1. Ta3Mo3S5NSe6, freestanding sheet, long dopant–dopant distance: r2SCAN a-axis length 11.48 Å, cell parameter along the b axis 19.91 Å, vertical distance between the top and bottom atoms 3.485 Å, closest separation of the N atom pair 6.610 Å